DFT results

PBEsol gives Ge7S3Se4 in R3m (remark: doubtful: the gap is so narrow that the bands may be inverted) a hole mass (harmonic mean over directions) of 0.182 m_e.

LDA gives C1 N1 Na1 O1 in R3m a hole mass (harmonic mean over directions) of 2.318 m_e.

BEEF-vdW predicts that Ag2 Al1 Ga1 S2 Te2 in P1 has a hole mass (harmonic mean over directions) of 0.305 m_e and an energy of mixing from AgAlSTe and AgGaSTe in the Cc structure of 0.764 meV/atom.

MVS predicts that CsRbLi4AsP in Pmm2 (remark: doubtful) has a hole mass (harmonic mean over directions) of 0.544 m_e.

LDA predicts that Cd3 Pb1 Se1 Te3 in Pmm2 (remark: doubtful) has a hole mass (harmonic mean over directions) of 0.799 m_e.

r2SCAN predicts that Au4 Br1 Cl1 Cs6 in I4/mmm has a hole mass (harmonic mean over directions) of 0.428 m_e, a highest zone-centre vibration of the computed cell of 103.7 cm⁻¹ and an energy of mixing from Cs3Au2Br and Cs3Au2Cl in the P4/mmm structure of 1.954 meV/atom.

r2SCAN gives Al4 S1 Se5 in P1 a hole mass (harmonic mean over directions) of 1.215 m_e, a highest zone-centre vibration of the computed cell of 429.6 cm⁻¹ and an energy of mixing from Al2Se3 and Al2S3 in the Cc structure of 5.860 meV/atom.

PBEsol predicts that Ba2 S3 Sr1 in P-3m1 has a hole mass (harmonic mean over directions) of 0.538 m_e.

v2-sregTM gives AuCuAl2Te4 in I-42m a hole mass (harmonic mean over directions) of 0.228 m_e.

HSE06 gives Rb4HFBr2 in P2/m (remark: doubtful) a hole mass (harmonic mean over directions) of 3.127 m_e.

r2SCAN predicts that CaCdSn2P4 in I-4 has a hole mass (harmonic mean over directions) of 0.325 m_e.

r2SCAN predicts that Ba3 Se9 Sr1 Ta2 in P-3m1 has a hole mass (harmonic mean over directions) of 0.624 m_e.

r2SCAN predicts that Zn2GeSiN4 in I-4 (remark: doubtful) has a hole mass (harmonic mean over directions) of 1.289 m_e.

SG4 predicts that Al1 Ga1 S2 in Cm has a hole mass (harmonic mean over directions) of 1.336 m_e.

SCAN+rVV10 predicts that Cs2 P2 Pt1 in Cmcm (remark: doubtful) has a hole mass (harmonic mean over directions) of 0.620 m_e.

r2SCAN gives SrCaO4 in C2 a hole mass (harmonic mean over directions) of 1.604 m_e.

MVS predicts that Hg4 Mg1 S5 Se1 Zn1 in Cm has a hole mass (harmonic mean over directions) of 0.387 m_e.

WC gives Cd1 Li1 Nb1 Pt1 in F-43m a hole mass (harmonic mean over directions) of 0.260 m_e.

PBEsol gives Ge1 O5 Sb2 in Cmc21 a hole mass (harmonic mean over directions) of 2.373 m_e, a shear modulus (Hill average) of 32.75 GPa, a Young's modulus (Hill average) of 83.81 GPa, a highest zone-centre vibration of the computed cell of 855.2 cm⁻¹, a Poisson's ratio (Hill average) of 0.279 and a longitudinal speed of sound in a polycrystal of 4.282 km/s.

HSE12+SOC gives Al1 In1 O6 W1 in P312 a hole mass (harmonic mean over directions) of 0.925 m_e, a shear modulus (Hill average) of 142.3 GPa, a Young's modulus (Hill average) of 359.4 GPa, a highest zone-centre vibration of the computed cell of 883.1 cm⁻¹, an energy of mixing from Al2WO6 and In2WO6 in the P-31m structure of 40.67 meV/atom and a Poisson's ratio (Hill average) of 0.263.

rev-vdW-DF2 predicts that Mg2SCl2 in P-3m1 (remark: doubtful) has a hole mass (harmonic mean over directions) of 0.674 m_e.

SCAN predicts that Ga1 In2 P3 in R3 has a hole mass (harmonic mean over directions) of 0.214 m_e.

GAM predicts that Be2 Cd1 Se4 Zn1 in P3m1 has a hole mass (harmonic mean over directions) of 0.444 m_e, a shear modulus (Hill average) of 26.18 GPa, a Young's modulus (Hill average) of 67.08 GPa, an elastic constant C11 of 82.69 GPa and an elastic constant C12 of 34.56 GPa.

r²SCAN+D3(BJ) gives As1 Rb1 Zn1 in P63/mmc a hole mass (harmonic mean over directions) of 0.138 m_e.

LDA predicts that Be2Cd4SeTe5 in P3m1 has a hole mass (harmonic mean over directions) of 0.194 m_e.

r²SCAN+SOC predicts that K1 Pb2 Rb1 S3 in Cm (remark: doubtful) has a hole mass (harmonic mean over directions) of 0.456 m_e.

AM05 gives Al3 N1 P2 in Imm2 (remark: doubtful: the gap is so narrow that the bands may be inverted) a hole mass (harmonic mean over directions) of 0.499 m_e.

PBEsol gives As4 Ba3 In2 in C2/c a hole mass (harmonic mean over directions) of 0.255 m_e, a shear modulus (Hill average) of 19.78 GPa, a Young's modulus (Hill average) of 50.86 GPa, a highest zone-centre vibration of the computed cell of 206.2 cm⁻¹, a Poisson's ratio (Hill average) of 0.286 and a longitudinal speed of sound in a polycrystal of 3.454 km/s.

r²SCAN+D3(BJ)-ATM predicts that La2YC3O9F3 in Amm2 (remark: doubtful) has a hole mass (harmonic mean over directions) of 2.488 m_e.

PBEsol+D3 gives Rb3KS2 in P-4m2 a hole mass (harmonic mean over directions) of 2.381 m_e.

HSE06 gives As1 In4 P3 in Cm a hole mass (harmonic mean over directions) of 0.185 m_e and an energy of mixing from InP and InAs in the P63mc structure of 4.989 meV/atom.

HSE06+D3(BJ) gives Br2 Ca1 I4 Th1 in C2 (remark: doubtful) a hole mass (harmonic mean over directions) of 1.137 m_e.